Computed values

CuAl (space group C2/m, no. 12), β = 125° by PBEsol + defect scattering theory (remark: not checked against measurements; this defect holds the excess only above a site fraction of about 3e-03 at 400 °C) → dilute-limit residual resistivity increase per at.% of excess Al, off-stoichiometry accommodated by Al antisites on the Cu 2a sublattice 2.91 μΩ cm
Al₂Ca (space group Fd3̄m, no. 227) by RPBE + defect scattering theory (remark: not checked against measurements) → residual resistivity per at.% excess Al in the dilute limit, with Al_Ca antisite defects 5.96 μΩ cm
Al₆Re (space group Cmcm, no. 63) by PBEsol + defect scattering theory (remark: not checked against measurements; this defect holds the excess only below a site fraction of about 6e-08 at 400 °C; only the initial slope, as a whole at.% may add far less) → Δρ0 per at.% excess Al, Re-vacancy-compensated, dilute limit 104 μΩ cm
Al₂Y (space group Fd3̄m, no. 227) by RPBE + defect scattering theory (remark: not checked against measurements; this defect holds the excess only above a site fraction of about 6e-12 at 400 °C) → residual resistivity per at.% excess Al in the dilute limit, with Al_Y antisite defects 29.8 μΩ cm